Calculated properties

crystal  space group  functional  result
Li2Tl2PuS4  No. 12  DFT-r2SCAN  μ_Pu 4.06 μ_B
LiSrCuF6  No. 149  DFT-r2SCAN  μ_Cu 1.23 μ_B; μ_F 0.13 μ_B
La3In  No. 194  DFT-r2SCAN  μ_La 0.13 μ_B
TlNiRu2O8  No. 12  r²SCAN+U  μ_Ni -1.58 μ_B; μ_Ru 0.56 μ_B
Mn5O9F  No. 1  r²SCAN+U+rVV10  μ_F 0.04 μ_B
In3VCl6  P21/c  r²SCAN+U+rVV10  μ_V 1.78 μ_B
K3NpF8  No. 139  r²SCAN+U  μ_Np 1.80 μ_B
Rb3Sc2CrS6  No. 12  DFT-r2SCAN  μ_Cr 2.85 μ_B
KNp2Cl8  No. 2  r²SCAN+U  μ_Np 3.33 μ_B
Cs2ThPu3O12  No. 148  r²SCAN+U  μ_Pu 1.93 μ_B
Na2TlMnCl8  P-1  r²SCAN+U+rVV10  μ_Mn 3.76 μ_B
Cs2NpO2Br4  C2/m  r²SCAN+U  μ_Np 0.84 μ_B; μ_O -0.04 μ_B